First-principles data

r2SCAN gives Pt₃Ga₂Al₄ (space group I4/mmm) a density ρ of 8.93 g/cm^3, an E_compound − E_competing phases of 12 meV atom⁻¹, a cohesive energy Ec of 4.98 eV/atom and a density of states at the Fermi level of 0.37 per eV per atom. r²SCAN+rVV10 predicts that Cu₂CdI₄ (space group I4̄2m) has a V/N of 32 A^3/atom. ΔSCF r²SCAN with Berry-phase dipoles gives VV⁰ in 3C-SiC at (+2, +2, +1.5)% strain a Stark dipole moment along z of -2.09 D. DD-r²SCANH with spin-orbit coupling predicts that Ac3Al3Si3O12N2 (space group C2) has a theoretical bandgap energy of 6.4 eV. r2SCAN predicts that SmPdIn (space group P6̄2m) has a density ρ of 9.10 g/cm^3, an E_compound − E_competing phases of -42 meV atom⁻¹ and a density of states at the Fermi level of 0.90 per eV per atom. r2SCAN predicts that ReNi2Ir2 (space group C2/m) has a net magnetic moment μ of 0.0 μ_B/atom. r2SCAN predicts that Sr₄Al₅ (space group P3̄m1) has a density ρ of 3.12 g/cm^3, an E_compound − E_competing phases of 34 meV atom⁻¹, a cohesive energy Ec of 3.04 eV/atom and a density of states at the Fermi level of 0.64 per eV per atom. r2SCAN predicts that Ti₂Ir₃Au (space group P4/nmm) has a formation energy per atom of -0.6 eV/atom.